First-principles data

Formula  System  Method  Remark  Log10 of the reaction probability per collision from the gas (300 °C, if the layer doesn't block it)
the reaction Si2H6* → SiH3SiH2* + H* on Ru(0001) precovered with 5.9 Cl per nm²  1.02 nm² cell  harmonic transition-state theory on rev-vdW-DF2  this method missed its lab check on clean surfaces' barriers  0.0